DFT results

When CdZnS2 (Pmn21) is calculated with r²SCAN, the V/N is 22.3 Å³ per atom. We ran HSEsol on a (010) slab of monoclinic CaAuBiSe3 (P2_1/m, monoclinic) (6.0 Å film) and found that its computed smallest direct gap is 2.656 eV. We ran OFR2 on a neutral Sr-on-Ta antisite in SrTaIr (P4/nmm) (24-atom cell) and found that its density of states N(E) averaged over approximately E_F ± 0.4 eV is 0.802 states/eV per atom. When a (010) slab of monoclinic BiGaSe3 (P2_1/m, monoclinic) (11.7 Å film) is calculated with r²SCAN+SOC (remark: doubtful: it includes the strain energy of another functional's geometry), the surface energy per unit area is 0.20 J/m2. When tetragonal Ru2PtNiAl4 (P4mm, tetragonal) is calculated with LDA (remark: doubtful: it includes the strain energy of another functional's geometry), the formation energy from the elements is -0.77 eV atom⁻¹. When a neutral Cu-on-Pd antisite in PdCuGaO4 (Imma) (28-atom cell, from the pure elements) is calculated with r²SCAN, the defect formation energy is -0.36 eV. We ran HSE03 on a (110) slab of tetragonal HfAgZn (I4mm, tetragonal) (10.8 Å film) (remark: doubtful: it includes the strain energy of another functional's geometry) and found that its surface energy per unit area is 1.38 J/m2. We ran LDA on a two-dimensional crystal of trigonal MnSeTe (P3m1, trigonal) (3 layers) and found that its computed VBM–CBM gap is 0.00 eV. We ran EAM (force field) on the (110) surface of Ag4Al (I4/m) (9.0 Å film) and found that its surface energy per unit area is 1.13 J/m2. We ran HSE06 on tetragonal Ag2CdI4 (silver tetraiodocadmate) (I-42m, tetragonal) and found that its formation energy from the elements is -0.63 eV atom⁻¹. When hexagonal BaHfAu2Ga2 (P-6m2, hexagonal) is calculated with HISS+SOC, the computed VBM–CBM gap is 0.00 eV. We ran HSE06 on a neutral O interstitial in YBiO2F2 (P-4m2) (24-atom cell) and found that its maximum host-atom displacement is 0.289 Å.